Benchmark for CaHo2S4 (Pnma)

Density. Calculations give 5.06 g/cm³ with r²SCANh and 5.05 g/cm³ with r²SCAN. In the lab it is 5.1 g/cm³ (orthorhombic).